Computed values

Calculations on TiNiCuSi₂ in I4̄m2 with HSE06 hybrid DFT yield a bulk modulus of 168 GPa.